PBEsol ΔSCF on HSE06 geometries run on orthorhombic Hf0.5Zr0.5O2(100) on amorphous SiO2, Hf atom (bonded to 6 O at 2.05 to 2.28 Å and 1 Si at 2.99 Å; 2.0 Å from the defect's centre; 1.4 Å into the orthorhombic Hf0.5Zr0.5O2 from the interface) at an O vacancy (charge 0; 0.3 Å into the orthorhombic Hf0.5Zr0.5O2 from the interface) in a stack (remark: atoms' shifts narrowly missed their lab check; one small model of the interface; the alloy is an ordered stand-in; the frozen core made Hf's shifts 21% too large in test molecules) finished: core-level Hf 4f binding-energy shift (relative to the mean line inside the orthorhombic Hf0.5Zr0.5O2 without the defect) = 0.03 eV, initial-state part of the Hf 4f shift (relative to the mean line inside the orthorhombic Hf0.5Zr0.5O2 without the defect) = 0.11 eV, final-state contribution to the Hf 4f core-level shift relative to the average line inside defect-free orthorhombic Hf₀.₅Zr₀.₅O₂ = -0.08 eV
r²SCAN+rVV10 run on amorphous TiO₂ surface bearing 4.1 OH groups per nm², reaction C3H9OSi* + H2 → C3H10OSi + H* at a full inhibitor layer of (dimethylamino)trimethylsilane (bound by SiMe3(NMe2) + H* → SiC3H9* + C2H7N; 3.4 per nm²), 1.46 nm² cell (remark: one patch of a glass that a learned potential made) finished: H–O separation at the saddle point for the bond that forms = 1.11 Å, H–Ti separation at the saddle point for the bond that forms = 1.89 Å, interatomic H–H distance at the TS for a bond that breaks = 1.14 Å, O–Ti separation at the saddle point for the bond that breaks = 2.06 Å, TS imaginary frequency (lower bound) = 668 cm-1, ΔZPE‡ relative to the separated reactants = 0.10 eV
DFT-PBEsol run on polar orthorhombic (Pca21) Hf0.5Zr0.5O2 with Y on 6.25% of the cation sites, Ga on 6.25% of the cation sites and compensating vacancies on 3.12% of the O sites, stress-free, one quasi-random Hf14Zr14Y2Ga2O62 cell, single domain, axis 1 the long one and 3 along the polarization as counted from fluorite (remark: not checked against measurements) finished: e33 = -1.03 C/m², e31 = -0.82 C/m², e32 = -1.53 C/m², e15 = 0.02 C/m², e24 = 0.73 C/m²
PBEsol on HSE06 geometries run on zircon-type ZrSiO₄, silicon vacancy defect (VSi), charge -3, spin 1/2, about Cs symmetry, nucleus: Zr with 8 O at 1.98 to 2.41 Å, 2.15 Å from the atom with the most spin (remark: this charge is never the stable one; the isotropic part lacks core polarization) finished: ⁹¹Zr anisotropic hyperfine coupling constant b (A∥ = a + 2b) = -2.10 MHz
LAK run on Ni₂SbTe₂ (space group P6₃/mmc, no. 194), r2SCAN structure (remark: without dispersion, so weakly bound layers or chains may lie too far apart) finished: mean Fermi velocity vF = 5.40 ×10⁵ m/s
DFT-HSE06 run on substrate-free 1L h-BN with one adsorbed B atom finished: stable charge state at midgap Fermi level = 0.00 e, stable charge state, max. = 1 e, stable charge state, min. = -1 e
DFT-r2SCAN run on interstitial O in amorphous In-Ga-Zn oxide (In:Ga:Zn = 2:3:1), at a site where it rests at charge 0 as a peroxide ion, with O bonded to Ga at 2.06 Å, Ga at 2.24 Å, In at 2.28 Å, and O bonded to In at 2.19 Å, In at 2.45 Å, Fermi level at the conduction band minimum, against ½O2 (remark: a learned potential made the glass; not checked against measurements, and a related check on crystals missed; a single hole may be bound too weakly; one site in one model) finished: formation energy of the defect in the -1 charge state = -0.21 eV
r²SCAN+rVV10//rev-vdW-DF2 run on SiH₃ adsorption on Ni-terminated δ-Ni₂Si(100), axes ordered b < a < c (remark: the same calculation in rev-vdW-DF2 missed its lab check) finished: energy of formation from SiH₄(g) and H₂(g) = -2.19 eV
PBEsol on rescaled r²SCAN geometries run on an extra O atom in amorphous Ru72B28, mean over cells, without zero-point energy (remark: not checked against measurements; a learned potential made the glass) finished: incorporation energy per atom at the most stable site (triplet O₂ gas reference) = -0.62 eV
detailed balance with unit sticking on rev-vdW-DF2 run on cyclo[CH2CH2CH2CHCH] adsorbed on Si/Ti-terminated Ti5Si3(0001) (remark: this method missed its lab check on binding energies; the program warned about an electronic state) finished: log10 of the desorption rate constant in s⁻¹ at 200 °C = -3.1, log10 of the desorption rate constant in s⁻¹ at 300 °C = 0.5, log10 of the desorption rate constant in s⁻¹ at 400 °C = 3.1
ωB97X-D3(BJ) run on gaseous ReOF⁺, quartet, cation of: fluorooxorhenium finished: ω_1 (harmonic, 3 modes in ascending order) = 192 cm-1, ω_2 (harmonic, 3 modes in ascending order) = 773 cm-1, ω_3 (harmonic, 3 modes in ascending order) = 1144 cm-1
r²SCAN+rVV10 run on bare Cu(111) surface, reaction [C6H5S]* + Ru(tmm)(CO)3 → [C6H5S]Ru(tmm)(CO)2* + CO (Ru(tmm)(CO)3 = tricarbonyl(trimethylenemethane)ruthenium) at a full inhibitor layer of benzenethiol (bound by PhSH → C6H5S* + ½ H2; 5.4 per nm²), 1.48 nm² cell (remark: not checked against measurements; from a constrained structure, not a true saddle) finished: energy of the transition state with respect to the separated reactants = 9.21 eV, reaction barrier from the adsorbed state = 9.60 eV
transition-state theory with Eckart tunneling on r²SCAN-D4//ωB97X-D3(BJ) run on gas-phase reaction Hf(MeCp)2(CH3)2 + B(OH)(OSiH3)2 → Hf(OB(OSiH3)2)(MeCp)(CH3)2 + MeCpH, second reactant: a molecular model of boron's hydroxyl; surface modeled: silica; MeCpH: 1-methylcyclopentadiene (remark: not checked against measurements; part of the path wasn't followed, so the barrier may be higher) finished: log₁₀ of the rate coefficient in cm³ molecule⁻¹ s⁻¹ at 100 °C in the high-pressure limit = -24.5, log₁₀ of the rate coefficient in cm³ molecule⁻¹ s⁻¹ at 200 °C in the high-pressure limit = -22.8, log₁₀ of the rate coefficient in cm³ molecule⁻¹ s⁻¹ at 300 °C in the high-pressure limit = -21.7, log₁₀ of the rate coefficient in cm³ molecule⁻¹ s⁻¹ at 400 °C in the high-pressure limit = -20.9
LAK on r²SCAN geometries run on amorphous indium gallium zinc oxide with an atomic ratio of In:Ga:Zn = 4:2:3, O atom (bonded to 1 In, 1 Ga and 2 Zn at 1.90 to 2.27 Å), defect-free, quenched sample 3 (remark: such values missed their lab check; a learned potential made the glass) finished: nuclear quadrupole coupling constant C_Q of ¹⁷O = 1.74 MHz
r²SCAN + dilute-defect thermodynamics with r²SCAN vibrations run on nickel monoaluminide (space group Pm3̄m, no. 221), nickel vacancy defect (VNi) (remark: this method missed its lab check on diffusion in compounds) finished: log10 ceq (per lattice site) at 400 °C, stoichiometric composition = -5.4, log10 of the equilibrium defect concentration per lattice site at 400 °C with 0.2 at.% excess Al = -2.4, log10 of the equilibrium defect concentration per lattice site at 400 °C with 0.2 at.% excess Ni = -7.0
optB88-vdW//rev-vdW-DF2 run on the reaction CHCHCHCC* → CHCHCH* + C2* on Al-terminated θ-CuAl2(001) (remark: the same calculation in rev-vdW-DF2 missed its lab check) finished: forward activation barrier from the adsorbed reactant = 0.89 eV